crystal, space group, system, functional, energy of formation [eV per atom]
MgZnSn2Se4, Pm, 1 + 1 superlattice, DFT-PBEsol, -0.6